- monoclinic Zn3Mg2O5 in Cm: MACE-MPA-0 (machine-learned potential) energy of formation -2.04 eV per atom
- orthorhombic Sn4CoTh in Cmcm: r²SCAN energy of formation -0.20 eV per atom
- tetragonal NiCoRu in I4mm: GGA-PBE (remark: doubtful: it includes the strain energy of another functional's geometry) energy of formation 0.16 eV per atom
- cubic Cs2ClBr in Fm-3m: WC energy of formation -2.18 eV per atom
- monoclinic AgP2TaSe6 in C2: RPBE (remark: doubtful: it includes the strain energy of another functional's geometry) energy of formation -0.11 eV per atom
- tetragonal Al2InN2As in I-4m2: LDA energy of formation -0.55 eV per atom
- Ge2SiN4 in Cc: GGA-PBE energy of formation -0.30 eV per atom
- CdCoC2O6 in R-3: PBE+U energy of formation -1.72 eV per atom